r2SCAN meta-GGA gives Pd7SnSb2 (I4/mmm) a DOS at the Fermi level (SOC included) of 0.27 per eV per atom.
r2SCAN meta-GGA predicts that Sc4IrZn3 (P4/mmm) has a DOS at the Fermi level (SOC included) of 0.66 per eV per atom and a cohesive energy with SOC of 3.94 eV/atom.
r2SCAN+rVV10 predicts that Ba2SrAg3Bi4 (P-4m2) has a DOS at the Fermi level (SOC included) of 0.17 per eV per atom.
r2SCAN meta-GGA gives Pd5GeSb (P4/mmm) a DOS at the Fermi level (SOC included) of 0.38 per eV per atom.